When the etch step (*O)SiF3 + HF(g) + H2O(g) → *OH + H2O(g) + SiF4(g) (HF breaking the last Si-O back bond, with H2O as the proton's relay; once the site has reacted with 1 HF) on α-quartz SiO2(0001) with 9.7 geminal silanols per nm² (1.44 nm² cell) is calculated with ωB97M-V//r²SCAN+rVV10 with a CCSD(T) cluster correction (remark: r2SCAN+rVV10 missed its lab check on barriers; a higher saddle may lie on the way), the E$_a$ from an intermediate is 1.10 eV, the E$_{TS}$ relative to the separated reactants is 0.08 eV, the E$_{TS}$ − E$_{intermediate}$ for the reverse step is 1.03 eV and the highest overall barrier between any state and a later state, with the desorption step counted is 1.14 eV.
We ran optB88-vdW//r²SCAN+rVV10 on the reaction Si-H* + GeCl4 → Si-Cl* + GeHCl3 on H-capped silicon (100)-(2×1) surface, one H on each atom of the dimers (1.18 nm² cell) (remark: r2SCAN+rVV10 missed its lab check on barriers) and found that its E$_a$ from the adsorbed state is 1.23 eV and its apparent activation energy relative to the separated reactants is 0.77 eV.